Computed values

1. zinc-blende ZnSe: PBE+D3 energy of formation -0.70 eV per atom [measured: formation enthalpy -163 kJ/mol (298 K)]
2. Ti$_2$NbN$_3$ (P$\bar{3}$m1): PET-OMat-S (machine-learned potential) energy of formation -1.50 eV per atom
3. ordered Zr$_{0.5}$Ti$_{0.5}$C (C2/m): DFT (PBE) (remark: doubtful: it includes the strain energy of another functional's geometry) energy of formation -0.83 eV per atom
4. BaGeO3 (R32): r2SCAN+rVV10 energy of formation -2.07 eV per atom
5. HfMoN$_2$O$_2$ (C2/m): DFT (PBEsol) energy of formation -1.69 eV per atom
6. GeGa$_4$Te$_7$ (P$\bar{3}$m1): r2SCAN+D3(BJ) (remark: doubtful: it includes the strain energy of another functional's geometry) energy of formation -0.17 eV per atom
7. NaCl-type GdP: DFT (PBEsol) energy of formation -1.64 eV per atom
8. CoCu (P$\bar{6}$m2): DFT (PBE) energy of formation 0.16 eV per atom
9. Al4Sb3P (P-43m): PET-OMAD-S (machine-learned potential) energy of formation -0.19 eV per atom
10. K3FeCo2F9 (P63/mmc): PBE+U energy of formation -2.70 eV per atom
11. La$_2$PbSnS$_6$ (I4/m): DFT (PBE) energy of formation -1.05 eV per atom
12. In5NAs4 (Cm): SevenNet-l3i5 (machine-learned potential) energy of formation -0.10 eV per atom